DFT results

At the RPBE level, Zn at the bcc-Mo Σ17 (530)[001] symmetric tilt grain boundary (1 solute atom per 0.87 nm²) (remark: the same calculation in r2SCAN missed its lab check) shows a segregation energy from a substitutional site in bulk Mo (negative if bound) (most stable site) of -0.43 eV.